Computed values

When the HPN<sub>2</sub> (100) surface [P2<sub>1</sub>2<sub>1</sub>2<sub>1</sub>] (film 9.3 angstroms in thickness) is calculated with PBEsol, the computed energy band gap is 2.33 eV. We ran r2SCAN on the Mn<sub>2</sub>FeB<sub>2</sub> (101) surface [P4/mbm] (film 5.1 angstroms in thickness) (remark: doubtful) and found that its surface energy σ is 3.03 J m-2. When the I<sub>S</sub> defect (next to 3 Mo) in NbMo<sub>3</sub>S<sub>4</sub>Se<sub>4</sub> [Pmm2] (sublattice concentration 1/16) is calculated with optB88-vdW, the density of states within about 0.4 eV of the Fermi energy is 0.282 states/eV per atom. We ran r2SCAN+rVV10 on the Sb<sub>Si</sub> defect in silica [I-42d] (sublattice concentration 1/16) and found that its computed width of the largest electronic gap close to E<sub>F</sub> is 3.058 eV and its computed energy of the lowest unoccupied state relative to the highest occupied state is 0.827 eV. Measurements on undoped SiO2 (phase not stated) find a band gap of 9.0 eV (300 K). When CaCu2GeS4 [I-42m] is calculated with PBEsol, the lowest optical phonon frequency at Γ (imaginary shown as negative) is 54.98 cm^-1. We ran HSE06 on the BaCaFeN<sub>2</sub> (010) surface [C2/m] (film 9.9 angstroms in thickness) (remark: not the ground state) and found that its computed energy band gap is 0.00 eV. We ran MACE-MPA-0 (machine-learned potential) on Cu<sub>4</sub>Cd<sub>3</sub>SnBi<sub>4</sub> [P-43m] and found that its K<sub>0</sub> is 53 GPa. When the FePd<sub>2</sub>Zn (110) surface [P4/mmm] (film 5.9 angstroms in thickness) is calculated with PBEsol, the vacuum work function is 4.72 eV.